[AM05+SOC] SnPtRhMn in F-43m: density of states within about 0.2 eV of the Fermi level = 0.742 states/eV per atom, largest spin moment on one atom = 3.784 μB, largest orbital moment on one atom, in size = 0.034 μB
[PBEsol] Mo2PdSi3 in Amm2: density of states within about 0.2 eV of the Fermi level = 0.760 states/eV per atom
[HSE06] Cd2AuZr in P4/mmm, lattice fixed to that of ZrAuIn2: density of states within about 0.2 eV of the Fermi level = 0.753 states/eV per atom, mean Fermi velocity = 4.704 10⁵ m/s
[PBEsol] ZrScN2 in P4/mmm: density of states within about 0.2 eV of the Fermi level = 0.219 states/eV per atom, mean Fermi velocity = 8.835 10⁵ m/s
[SCAN+rVV10] HfMnN2 in P3m1, lattice fixed to that of ZnHfN2: density of states within about 0.2 eV of the Fermi level = 0.171 states/eV per atom, mean Fermi velocity = 1.980 10⁵ m/s, spin polarisation near the Fermi level = 42.06 %, largest spin moment on one atom = 4.249 μB
[TPSS] PdNiCa2 in Fm-3m, lattice fixed to that of Ca2PtPd: density of states within about 0.2 eV of the Fermi level = 0.445 states/eV per atom
[r2SCAN] Co2TaB2 in I4/mmm, biaxially strained by -0.75% in the (110) plane: density of states within about 0.2 eV of the Fermi level = 0.481 states/eV per atom, energy relative to the unstrained cell = 2.397 meV/atom, mean in-plane stress, positive in tension = -5.528 GPa
[r²SCAN+D3(BJ)] MgRh5 in R32: density of states within about 0.2 eV of the Fermi level = 1.348 states/eV per atom
[PBEsol] Ta2V3Ni in R-3m: density of states within about 0.2 eV of the Fermi level = 1.122 states/eV per atom, shear modulus (Hill average) = 90.63 GPa, Young's modulus (Hill average) = 239.0 GPa, elastic constant C11 = 327.9 GPa, elastic constant C12 = 159.7 GPa, elastic constant C13 = 153.3 GPa
[LAK] ordered W0.5Mo0.5 in Cmmm, lattice fixed to that of TaMo: density of states within about 0.2 eV of the Fermi level = 0.459 states/eV per atom, mean Fermi velocity = 7.486 10⁵ m/s
[LDA (VWN)] AlLa2 in P4/mmm, on the lattice of MgLa2: density of states within about 0.2 eV of the Fermi level = 1.302 states/eV per atom
[rVV10] Ti3S2Se4 in P3m1, +1% biaxial strain in the (0001) plane, other dimensions held: density of states within about 0.2 eV of the Fermi level = 0.285 states/eV per atom, energy relative to the unstrained cell = 1.807 meV/atom, mean in-plane stress, positive in tension = 1.338 GPa